Calculated properties

Crystal, Space group, Case, Method, Theoretical electronic band gap [eV]
Re2CoSn3, Cmmm, on the lattice of Mn2CoSn3, HSE06, 0.0